DFT results

r²SCAN gives the Mg-Ni-In compound Mg₂Ni₂In (space group C2/c, monoclinic) a heat of formation of -0.14 eV atom⁻¹.
r²SCAN gives the Y-Sc-Ag compound YSc₂Ag (space group Immm, orthorhombic) an Y 4d electron count per atom (filled states) of 2.2, an occupied Y 4d band centre relative to EF of -1.32 eV, a Sc 3d electron count per atom (filled states) of 1.8, an occupied Sc 3d band centre relative to EF of -0.85 eV, an Ag 4d electron count per atom (filled states) of 9.7 and an occupied Ag 4d band centre relative to EF of -5.30 eV.
r2SCAN+U gives PbMnO(BO₃) (space group Pnma, orthorhombic) a depth of the other spin channel's band edge below the valence band maximum of 1.43 eV and an opposite-spin CBM relative to the overall CBM of 1.17 eV.
r2SCAN+U predicts that MnPuO₄(OH)₂ (space group Cm, monoclinic) has a net spin moment of 0.50 μB/atom.